Task: estimate the rev-vdW-DF2 result for the band of the antisymmetric C-H stretch of CH3 bonded to N (the lower in wavenumber of 2 such; 2 modes per cell) at the reacting site after the step SiMe3(NMe2) → SiMe3* + NMe2* on clean silicon (100) surface with p(2×2) dimer buckling (slab model with a cell area of 1.2 nm²) (remark: the product may have lower forms).
Answer: harmonic wavenumber (intensity-weighted mean) 2906 cm-1